Q: What does RPBE give for an isolated Ru adatom on Ru(0001) with in-surface In at a concentration of 1/4 ML (remark: not checked against measurements; the added element's arrangement is assumed)?
A: The activation energy for adatom hopping along the easiest direction is 1.291 eV.

Task: estimate the DFT-PBEsol result for a single titanium atom on the (100) face of copper (remark: the same calculation in r2SCAN+rVV10 missed its lab check on barriers).
Answer: activation energy for adatom hopping along the easiest direction 0.550 eV and E_exch, barrier for swapping with a top-layer atom 0.769 eV